Simulation summary

Nb2VS6 in C2/m | r²SCAN+rVV10 | resistivity times mean free path along worst axis 432 ×10⁻¹⁶ Ω m²
Ba2PdGa in R3m | r²SCAN+rVV10 | resistivity times mean free path along worst axis 52.0 ×10⁻¹⁶ Ω m² | spin polarisation of current -32 %
YPt3Al5 in Pnma | r²SCAN | resistivity times mean free path along worst axis 37.3 ×10⁻¹⁶ Ω m²
YMgAg4 in C2/m | r²SCAN | resistivity times mean free path along worst axis 13.9 ×10⁻¹⁶ Ω m²
LaCu2Ga3 in P6/mmm | r²SCAN | resistivity times mean free path along worst axis 16.6 ×10⁻¹⁶ Ω m²
Sc3HfZr4 in Pmm2 | r²SCAN | resistivity times mean free path along worst axis 25.8 ×10⁻¹⁶ Ω m²
Ni3AsS in Pmc2_1 | r²SCAN | resistivity times mean free path along worst axis 27.8 ×10⁻¹⁶ Ω m²
RuIr in Pmma | r²SCAN | resistivity times mean free path along worst axis 5.77 ×10⁻¹⁶ Ω m²
Pt6Cu5Al in Cmmm | r²SCAN | resistivity times mean free path along worst axis 11.3 ×10⁻¹⁶ Ω m²
SrPd3Bi3 in P6_3/m | r²SCAN+rVV10 | resistivity times mean free path along worst axis 30.6 ×10⁻¹⁶ Ω m²
SrAu2Zn9 in I41/amd | r²SCAN | resistivity times mean free path along worst axis 28.0 ×10⁻¹⁶ Ω m²
Mg5Rh6As in Immm | r²SCAN | resistivity times mean free path along worst axis 18.2 ×10⁻¹⁶ Ω m²
Ta2Nb5Ir in I4/mmm | r²SCAN | resistivity times mean free path along worst axis 14.4 ×10⁻¹⁶ Ω m²
ScFeC in C2/m | r²SCAN | resistivity times mean free path along worst axis 46.6 ×10⁻¹⁶ Ω m²
NbCrNi6 in Pmm2 | r²SCAN | resistivity times mean free path along worst axis 34.3 ×10⁻¹⁶ Ω m²
Ni2RhSe4 in Imma | r²SCAN | resistivity times mean free path along worst axis 28.6 ×10⁻¹⁶ Ω m² | spin polarisation of current -15 %